DD-r2SCAN run on wurtzite AlN in P6_3mc, hexagonal, carbon replacing nitrogen complexed with carbon replacing nitrogen (C_N–C_N), in its lowest form at each charge (remark: not checked against measurements) finished: lowest principal value of the elastic dipole (positive if it expands the crystal) (charge 0) = -8.2 eV, middle principal value of the elastic dipole (positive if it expands the crystal) (charge 0) = 13.7 eV, highest principal value of the elastic dipole (positive if it expands the crystal) (charge 0) = 18.9 eV